Simulation summary

Task: estimate the r²SCAN+rVV10 result for initially bare rutile SnO2(110), after replacing 1.6 O per nm² by S (1.29 nm² cell) (remark: from a provisional projection; sensitive to the slab's thickness).
Answer: arithmetic mean of the S-Sn ICOHP over added S atoms bonded to 2 Sn -5.46 eV and average S–Sn ICOBI of added S atoms coordinated to 2 Sn 0.80